Computed values

compound, functional, remark, result
Re diffusion along the Σ5 (310)[001] symmetric tilt grain boundary in fcc Ir, RPBE, the same calculation in r2SCAN missed its lab check, sum of migration energy along [001] and any defect formation energy 2.45 eV
diffusion of Sn within the plane of the Σ3 (111)/[1-10] symmetric tilt GB of FCC Rh, r2SCAN meta-GGA, this method missed its lab check, "sum of migration energy along [1-10] and any defect formation energy 3.09 eV; sum of migration energy along [11-2] and any defect formation energy 3.09 eV; activation energy difference relative to bulk diffusion, along the easiest direction -0.33 eV; ΔQ + E_seg for the direction of lowest activation energy, with ΔQ = Qgb − Q_bulk -0.37 eV"